rev-vdW-DF2 run on ZnIn2Te4 in I-4 finished: volumetric mass density = 5.66 g/cm³, formation energy ΔEcp relative to the most competing phases = -25 meV atom⁻¹; vs measured: density 5.83 g/cm³ (defect chalcopyrite)
r2SCAN+U run on KCr2F6 in Fdd2, #43 finished: volumetric mass density = 2.99 g/cm³, formation energy ΔEcp relative to the most competing phases = 34 meV atom⁻¹
r2SCAN meta-GGA run on Ti4VGaTe2 in I4/mcm, #140 finished: volumetric mass density = 6.89 g/cm³, E_coh = 4.38 eV per atom, total density of states (TDOS) at EF = 0.892 per eV per atom
r2SCAN meta-GGA run on TaOsSi in F-43m, #216 finished: volumetric mass density = 12.71 g/cm³, formation energy ΔEcp relative to the most competing phases = 310 meV atom⁻¹, E_coh = 7.21 eV per atom, total density of states (TDOS) at EF = 1.16 per eV per atom